Calculated properties

| Crystal | Space group | Case | Method | Volume [Å³/atom] |
|---|---|---|---|---|
| La4N | Pm-3m | non-spin-polarized | r²SCAN | 28.8 |
| Ga8FeZr2 | P4/mmm | - | r²SCAN | 16.5 |